First-principles data

amorphous In-Ga-Zn-O (In:Ga:Zn = 1:1:2), O atom (bonded to 1 In and 2 Ga at 1.86 to 2.20 Å), defect-free, quenched sample 2 / HSE06 on r2SCAN geometries (remark: such values missed their lab check; a learned potential made the glass) / nuclear quadrupole coupling constant C_Q of ¹⁷O 4.31 MHz
the gas-phase dissociative electron attachment e⁻ + CHClBrI → CClBrI⁻ + H / CCSD(T)//ωB97X-D3(BJ) (remark: not checked against measurements) / 0 K thermochemical limit for the reaction 1.60 eV
RuAl (CsCl-type) Σ7(321)[-111] STGB with S substituted for Ru, 1.0 solute atoms per nm² / PBEsol + Landauer transport (remark: the same calculation in r2SCAN missed its lab check on pure metals' clean boundaries; may not be converged) / solute contribution to the specific grain boundary resistance 0.080 fΩ m² / RA 1.15 fΩ m² / average electron reflection coefficient 61.2 % / ballistic Landauer conductance per unit area 0.5305 ×10¹⁵ S/m²
gas-phase ligand exchange Si(CH3)3(N(CH3)2) + AlCl3 → SiCl(CH3)3 + Al(N(CH3)2)Cl2 / ωB97X-D3(BJ) / reaction entropy change ΔS at 298 K and a pressure of 1 bar -3.8 J/(mol K) / zero-point energy difference (products minus reactants) 1.2 kJ mol⁻¹
gaseous Rh(hfac)(CO), hfac: hexafluoroacetylacetonate / PW6B95-D3(BJ)//ωB97X-D3(BJ) / spin-state energy of the triplet with respect to the singlet 30.1 kJ mol⁻¹
a-InGaZnO4 at a low density of 5.53 g/cm³, O atom (neighbours In at 2.06 Å (which has 5 O), In at 2.10 Å (5 O), In at 2.12 Å (5 O), Zn at 2.23 Å (5 O)), defect-free, quenched sample 4, 1 eV broadening, energy scale calibrated to ZnO's measured peak / r2SCAN with a full core hole (remark: such values missed their lab check; a learned potential made the glass) / O K-edge onset energy (σ = 0.25 Mb) 531.79 eV / center of gravity of the O K-edge absorption from 528 to 548 eV 538.37 eV / O K-edge XANES peak energy (peak 1 of 4) 534.2 eV / energy of the 2nd of 4 maxima in the oxygen K-edge X-ray absorption spectrum 535.9 eV / O K-edge XANES peak position (peak 3 of 4) 539.9 eV / O K-edge NEXAFS peak position (4th of 4) 542.4 eV
polar orthorhombic (Pca21) ZrO2 with Er on 6.25% of the cation sites and compensating vacancies on 1.56% of the O sites, (001) film at 0% biaxial strain, one quasi-random Zr30Er2O63 cell, single domain, axis 1 the long one and 3 along the polarization as counted from fluorite / r2SCAN+rVV10 (remark: not checked against measurements) / second-order elastic constant C11 360 GPa / second-order elastic constant C22 375 GPa / second-order elastic constant C33 370 GPa / second-order elastic constant C23 125 GPa / second-order elastic constant C13 113 GPa / second-order elastic constant C12 146 GPa
a-Si3N4 with 4.3 NH2/nm² and 4.3 NH/nm², RuO4 adsorbed on a full inhibitor layer of 1,2,4-triazole (bound by triazole + NH2* → C2H2N3* + NH3; 3.4 per nm²), 1.16 nm² cell / rev-vdW-DF2//r2SCAN+rVV10 (remark: not checked against measurements; one patch of a glass that a learned potential made; the slab has a lower form) / molecular adsorption energy, E(surface + molecule) − E(surface) − E(molecule) -0.48 eV
amorphous In-Ga-Zn-O (In:Ga:Zn = 3:1:1), O atom (of those within 4 Å) whose 1s level changes most at an O vacancy (charge 0) / LAK on r2SCAN geometries (remark: such values missed their lab check; a learned potential made the glass; some sites may ionize in a larger cell; some sites include a lasting rearrangement of the glass) / 16-site mean of the magnitude of C_Q = eQV_zz/h for O-17 2.86 MHz / minimum magnitude of the ¹⁷O quadrupolar coupling constant C_Q over 16 sites 0.90 MHz / highest absolute value of C_Q(¹⁷O) across 16 sites 4.95 MHz / standard deviation (1σ) of the magnitude of the ¹⁷O quadrupolar coupling constant C_Q over 16 sites 1.28 MHz / size of the quadrupole coupling C_Q of ¹⁷O (mean over the 3 sites where it's bonded to 3 In) 4.46 MHz / unsigned ¹⁷O QCC (C_Q), avg. of the 3 O(3 In, 1 Ga) sites 2.30 MHz
amorphous In-Ga-Zn oxide (In:Ga:Zn = 1:3:2), Ga atom (bonded to 4 O; 3.83 Å from the defect) at interstitial H (charge -1; as H on metal; nearest metals Ga at 1.6 Å, Ga at 2.5 Å, Zn at 2.8 Å, Zn at 2.9 Å and Zn at 3.4 Å) / LAK on r2SCAN geometries (remark: such values missed their lab check; a learned potential made the glass; usually not the lowest form at this charge; includes a lasting rearrangement of the glass) / ⁷¹Ga quadrupolar coupling constant C_Q -12.1 MHz
reaction W(CO)4(PF3)(g) + e⁻ → W(CO)3(PF3)⁻(g) + CO⁺(g) + e⁻ / B2GP-PLYP-D3(BJ)//ωB97X-D3(BJ) (remark: not checked against measurements) / 0 K thermochemical limit for the reaction 13.93 eV
a-SiCN:H (21 at.% H, Si46N32C26H28), reaction Si-N + NH3 → Si-NH2 + H-N of one molecule with one Si-N bond, at one 1.86 Å bond picked as typical, with the attacked Si bonded to 2 N and 2 C, and the leaving N to 3 Si at angles of 117° and 128° to the bond / r2SCAN+rVV10 (remark: the glass is a bond-switching model; this glass's gap and easiest reactions may be those of defects; a higher saddle may lie on the way) / calculated transition-state band gap at Γ 1.82 eV
hexagonal tantalum diboride, (10-11) top surface, current in that plane and perpendicular to [-12-10], single crystal with fully diffuse surfaces / r2SCAN + a Boltzmann size-effect model (remark: not checked against measurements; its bulk resistivity comes from a calculation that missed its lab check) / electrical resistivity at T = 295 K for a square cross-section interconnect line with 5 nm width 22.1 μΩ cm / electrical resistivity at T = 295 K for a square cross-section interconnect line with 10 nm width 16.7 μΩ cm / electrical resistivity at T = 295 K for a square cross-section interconnect line with 20 nm width 13.9 μΩ cm
gas-phase dissociative electron attachment e⁻ + Zr(OMe)4(NH3) → Zr(OMe)4⁻ + NH3 / B2GP-PLYP-D3(BJ)//ωB97X-D3(BJ) (remark: not checked against measurements) / 0 K thermochemical limit for the reaction 1.16 eV
zinc-blende InSb [F-43m], Co on In's site / r2SCAN+rVV10 / unpaired-spin count for q = -1 3 / Co local moment for q = -1 (PAW sphere) 2.14 Bohr magnetons
P substituting for Co at the coincidence interface of B20 CoSi(001) with Ti-terminated TiN(111), substituting for Co 1.0 Å from the interface plane, one solute atom per 1.15 nm², matched at 6:15 surface cells, rotated by 0°, TiN strained by 1.5% and -2.4% / r²SCAN (remark: not checked against measurements; an idealized interface, with no sites tried inside the TiN; the host has moments that may be an artifact; the interface was relaxed in a higher electronic state) / segregation energy relative to a substitutional site in bulk CoSi (negative = favorable segregation) -3.12 eV
copper dialuminide [I4/mcm, no. 140], Si incorporated on the Al sublattice (Si(Al)), rich limits set by the pure elements or spontaneous vacancies, ignoring other compounds / optB86b-vdW on r2SCAN geometries (remark: not checked against measurements) / defect formation energy of dissolved Si, Cu-rich chemical potentials, bulk Si reference 0.17 eV / defect formation energy of dissolved Si, Al-rich chemical potentials, bulk Si reference 0.41 eV
clean Ru(0001), HfCl4 adsorbed on a full inhibitor layer of N,N-dimethylaniline (bound by PhNMe2 → C8H10N* + ½ H2; 1.9 per nm²), 1.57 nm² cell / optB88-vdW//r2SCAN+rVV10 (remark: not checked against measurements) / molecular adsorption energy, E(surface + molecule) − E(surface) − E(molecule) -0.69 eV
adsorbed HCOOH on Mo(110) (cyclopentadienyl precoverage 2.3 nm⁻²), 1.75 nm² cell / rev-vdW-DF2 / shortest O-Mo distance (adsorbate O, surface Mo) 2.07 angstrom / shortest C-Mo distance (adsorbate C, surface Mo) 2.34 angstrom / maximum O-C bond length within the adsorbate 1.48 angstrom / internal C-H bond length of the adsorbate 1.13 angstrom / internal O-H bond length of the adsorbate 0.98 angstrom
gas-phase DEA channel SiH2(SH) + e⁻ → SiH2 + SH⁻ / PBE0-D3(BJ)//ωB97X-D3(BJ) (remark: not checked against measurements) / 0 K thermochemical limit for the reaction 0.87 eV
zinc-blende gallium(III) arsenide [F-43m, no. 216], B incorporated on the As sublattice (B(As)), charge -2, atom: As with 4 Ga at 2.45 to 2.53 Å, 3.9 Å from the defect / r²SCAN / ground-state Bader charge of As -0.68 e / defect-induced change in the Bader charge on arsenic -0.01 e
MoO2Cl2 + Si2H6 → MoH(O)2Cl + SiH3SiH2Cl (gas-phase ligand exchange) / r2SCAN-D4//ωB97X-D3(BJ) (remark: not checked against measurements) / ΔH of reaction at 298 K 54.4 kJ mol⁻¹
an interstitial N2 molecule in amorphous In-Zn oxide (In:Zn = 5:1), at a site beside a void where it rests at charge 0 as an N2 molecule, with N bonded to no metal, and N bonded to no metal, Fermi level at the conduction band minimum, against N2 gas / HISS (remark: a learned potential made the glass; not checked against measurements; without dispersion; one site in one model) / defect formation energy, q = 0 0.66 eV
gas-phase dissociative electron attachment e⁻ + PHMe → PH⁻ + CH3 / PBE0-D3(BJ)//ωB97X-D3(BJ) (remark: not checked against measurements) / 0 K thermochemical limit for the reaction 1.91 eV